DFT (r2SCAN) predicts that a Hf_La-Vac_O pair in A-type La2O3 (charge state +1, at the O site with 6 La neighbors at 2.73 Å) (remark: such values missed their lab check, which had only other elements) has an initial-state La 3d core-level binding energy shift relative to the pristine crystal for an atom 4.9 Å from the defect center of 0.28 eV and an initial-state La 3d core-level binding energy shift relative to the pristine crystal for an atom 5.0 Å from the defect center of 0.19 eV.